Simulation summary

Crystal  System  Functional  Remark  Bader charge of the attacked As [e]  Bader charge of the leaving Se [e]  Bader charge of the molecule's attacking H [e]  Bader charge of the transferred H [e]
amorphous phase of As2Se3  reaction As-Se + H2 → As-H + H-Se of one molecule with one As-Se bond, reaction product at one 2.67 Å bond chosen for a low-energy saddle point, where the attacked As had 3 Se neighbours and the leaving Se had 2 As, its other bond lying at 108° to this one  r2SCAN+rVV10  a learned potential made the glass  0.62  -0.16  -0.25  -0.03